Calculations on C12 In1 Li1 in P6/mmm, #191 with PBE (remark: doubtful: it relaxed to a cell whose proportions differ from the given one's by over 8%) yield a formation energy of -0.04 eV per atom.